crystal  symmetry  functional  onset of direct absorption at 1 per μm [eV]  theoretical onset above band gap [eV]  onset of direct absorption at 10 per μm [eV]  direct absorption at 589 nm [per μm]  efficiency of an ideal solar cell 0.5 μm thick by direct absorption [%]
rhombohedral Na2PbHgCl6  R3  r2SCAN+rVV10 shifted to the HSE06 gap  3.81  0.39  3.81  0.00  0.2
monoclinic RbNaInF5  C2/c  r2SCAN shifted to the HSE06 gap  7.51  0.32  8.10  0.00  0.0